DFT results

TaWMo2, thin (010)-oriented layer, ≈9-Å-thick layer, indices in the ordered crystal's lattice basis | HISS+SOC | N(E) within ~0.2 eV of E_F: 0.554 states/eV per atom
A15 Mo3Pt, substitutional Ni impurity at the Pt site, 1 out of 8 | SCAN+rVV10 | N(E) within ~0.4 eV of E_F: 0.986 states/eV per atom
V2CoNi2Si4 in I4mm, (100) surface, 3.8 Å thin film | HSE06 | theoretical electronic band gap: 0.00 eV
Zr4RuRh in P4/mmm, neutral Zr-on-Rh antisite, 24-atom cell | r2SCAN+rVV10 | N(E) within ~0.4 eV of E_F: 0.930 states/eV per atom
Y6Bi5Te in C2/m, (010) surface, 6.6 Å thin film | PBEsol | electron work function: 3.80 eV
CuAu-ordered CuInS2 in P-4m2, Fe substituting for Cu, 1 in 8 | PBEsol | substitution energy E_sub: 0.91 eV
YGaSe2 in R-3m | BEEF-vdW (remark: doubtful: it includes the strain energy of another functional's geometry) | ΔE_f: -1.32 eV per atom
Ti2Pd5 in C2/c | SevenNet-0 (machine-learned potential) | incompressibility: 159 GPa
Bi2InSbTe6, thin (010)-oriented layer, thickness t ≈ 10 Å (ordered-cell indices), V substitution at the outermost Sb sites | r2SCAN | N(E) within ~0.2 eV of E_F: 0.408 states/eV per atom | spin polarization P close to the Fermi level: 7.98 % | maximum spin magnetic moment on a single atom: 2.772 μB
VSCl in C2/m, isolated sheet, thickness of 2 layers | r2SCAN | magnetic moment per atom: 0.67 μB/atom
Ga2AlAsSe3 in Cm | PET-OMAD-S (machine-learned potential) | frequency of the lowest Γ-point optical mode (negative values denote imaginary frequencies): 40.70 cm^-1
Sc2PdCuAl4 in Amm2, substitutional Zr impurity at the Sc site (next to 10 Al and 3 Cu), 1 out of 8 | PBEsol | N(E) within ~0.4 eV of E_F: 0.376 states/eV per atom
Hf3Ir5 in Pbam | SevenNet-0 (machine-learned potential) | ΔE_f: -0.89 eV per atom
RbTl2TaSe4 in I-42m | r2SCAN | median optical excitation energy: 4.744 eV
Ti2Al5 in P-1, neutral antisite Al on the Ti sublattice, 28-atom cell, Al-rich growth conditions | BEEF-vdW (remark: doubtful: it includes the strain energy of another functional's geometry) | formation energy E_f: -0.54 eV
Cu2ZnBr4 in I-42m, (101) surface, 14.9 Å thin film | HSEsol | theoretical electronic band gap: 3.01 eV
Ba4AgIn in P4/mmm, (101) surface, 7.9 Å thin film | r2SCAN | mean nearest-neighbour distance: 3.268 Å | geometric slab thickness excluding atomic radii: 7.501 Å | shortest interatomic distance d_min: 2.761 Å
Zr2TiAl in Fm-3m, (110) surface, 7.2 Å film | r2SCAN+D3(BJ)-ATM | magnetic moment per atom: 0.79 μB/atom
Ca3MgIn in Cmcm | PET-OMAD-S (machine-learned potential) | G_VRH: 16.75 GPa | Hill-averaged Young's modulus: 41.47 GPa | Poisson's ratio (Hill): 0.238 | longitudinal sound velocity v_l (polycrystalline): 4.166 km/s | transverse sound velocity v_t of the polycrystalline aggregate: 2.442 km/s | θ_D from the mean sound velocity: 257.5 K
ordered LaSi0.5Ge0.5 in P21/m | HSE06 | N(E) within ~0.4 eV of E_F: 0.616 states/eV per atom | ΔE_mix vs. Cmcm LaGe and Cmcm LaSi: 7.205 meV atom⁻¹
Sr9CaSi6 in C2/m, neutral Sr vacancy (site 2 of 3), 32-atom cell, from the pure elements | r2SCAN (remark: doubtful: it includes the strain energy of another functional's geometry) | formation energy E_f: 2.14 eV
Y6Si2SbTe3 in P-1, substitutional Ga impurity at the Si site, 1 out of 6 | HSE06 | N(E) within ~0.4 eV of E_F: 0.181 states/eV per atom
BaPd4B in Pnma, substitutional Pt impurity at the Pd site (11-fold site), 1 out of 16 | PBEsol | substitution energy E_sub: -0.17 eV
Zr4MnRh3 in P4/mmm, (110) surface, 9.1 Å thin film | HSE06 | theoretical electronic band gap: 0.00 eV